Relaxed structures from a DFT study of the aqueous cleavage of the Ga-O bond of Ga(OH)2(H2O)-OIn(OH)2(H2O) (a cluster model of an oxide of In, Ga, Zn or Sn, such as IGZO or ITO) by HF2⁻; 3 further explicit waters

They can include metastable forms and fragments. Learned potentials proposed many of the starting structures.

An intermediate (2 F, 1 Ga, 15 H, 1 In and 10 O atoms, charge -1, singlet), relaxed in B3LYP-D4 in a continuum of water:
29
pbc="F F F"
O -0.081 -1.45 -0.86
In 1.102 0.499 -0.758
O -0.056 0.954 -2.676
O 2.592 -0.668 -1.71
O -0.636 1.396 0.263
Ga -2.468 0.816 0.136
O -2.57 -1.027 -0.272
O -3.911 1.972 0.346
O 2.199 2.286 -0.751
F -2.42 0.435 2.073
F -2.414 1.222 -1.776
O -0.379 -1.057 2.727
O 1.723 -0.222 1.298
O 3.445 -2.101 0.338
H -1.073 -1.348 -0.652
H 0.241 1.785 -3.08
H 3.086 -2.997 0.256
H -0.413 1.504 1.2
H -4.162 1.99 1.281
H -0.027 -1.849 -1.742
H 3.189 -1.632 -0.516
H 1.64 3.001 -0.413
H -2.758 -1.529 0.535
H -1.016 1.1 -2.405
H -0.239 -0.961 3.681
H -1.168 -0.487 2.517
H 2.327 -0.995 1.155
H 0.952 -0.548 1.843
H 3.295 -0.089 -2.039

An intermediate (2 F, 1 Ga, 15 H, 1 In and 10 O atoms, charge -1, singlet), relaxed in B3LYP-D4 in a continuum of water:
29
pbc="F F F"
O 0.308 -2.976 1.918
In 0.397 -1.081 1.05
O -1.189 -1.689 -0.491
O 2.001 -0.312 2.198
O 0.251 0.94 0.145
Ga -1.376 1.692 -0.527
O -2.741 0.429 -0.799
O -1.422 3.463 -1.059
O 1.814 -1.571 -0.687
F -1.955 2.001 1.315
F 0.193 -1.136 -2.64
O -0.733 1.209 -2.489
O 3.741 0.125 0.244
O -1.258 -0.243 2.391
H -0.352 -3.509 1.45
H -1.886 -0.966 -0.549
H 2.328 -0.992 2.806
H -2.031 -0.828 2.442
H -3.382 0.496 -0.075
H -1.667 4.026 -0.31
H 2.572 -0.942 -0.6
H 1.326 -1.363 -1.538
H -0.735 -1.612 -1.376
H -0.061 1.821 -2.826
H -0.338 0.275 -2.576
H 3.151 0.03 1.054
H 3.673 1.056 -0.013
H -1.595 0.636 2.049
H 0.964 1.019 -0.507

The products' complex (2 F, 1 Ga, 15 H, 1 In and 10 O atoms, charge -1, singlet), relaxed in B3LYP-D4 in a continuum of water:
29
pbc="F F F"
O 0.604 1.964 -0.446
In 0.61 -0.173 -1.223
O 2.231 0.322 -2.486
O 1.74 -0.806 0.458
O -0.979 0.238 -2.577
Ga -0.365 1.063 3.182
O 1.564 0.537 2.585
O -0.306 2.448 1.908
O -1.732 -2.173 -3.282
F -2.129 1.498 3.767
F 0.371 1.432 4.841
O -1.146 -0.762 0.118
O -0.828 -0.699 2.701
O 0.573 -2.41 -1.926
H 0.135 2.56 -1.05
H 2.348 -0.378 -3.145
H 1.643 0.006 1.691
H -0.616 0.733 -3.327
H 0.215 2.142 0.484
H 2.146 1.307 2.499
H -1.663 -2.29 -4.241
H -1.523 -1.198 -3.109
H 2.673 -0.866 0.205
H -1.933 -0.226 -0.06
H -1.155 2.914 1.887
H -1.711 -0.896 3.047
H -1.008 -0.739 1.125
H 0.509 -3.023 -1.176
H -0.268 -2.525 -2.449

The products' complex (2 F, 1 Ga, 15 H, 1 In and 10 O atoms, charge -1, singlet), relaxed in B3LYP-D4 in a continuum of water:
29
pbc="F F F"
O -1.259 -0.884 3.366
In -1.154 0.238 1.601
O -2.945 1.294 1.871
O 0.275 1.828 2.428
O -2.086 -1.404 0.272
Ga 0.64 -1.428 -2.402
O 2.384 -0.847 -2.174
O -0.612 -0.067 -2.55
O 0.088 -2.376 -0.897
F 1.262 2.753 0.295
F 0.546 -2.522 -3.871
O 0.77 -0.877 1.23
O -0.81 1.347 -0.33
O 2.716 0.57 0.143
H -2.112 -0.714 3.792
H -3.061 1.913 1.136
H 0.28 -3.325 -0.933
H -0.197 2.514 2.925
H 2.622 0.153 -0.75
H -0.414 0.536 -3.281
H 0.005 1.921 -0.242
H 0.721 2.296 1.645
H -1.363 -1.859 -0.251
H 0.623 -1.54 0.505
H 1.521 -0.304 0.889
H -0.711 0.802 -1.167
H 2.732 -0.421 -2.972
H 2.238 1.439 0.106
H -2.698 -1.033 -0.383
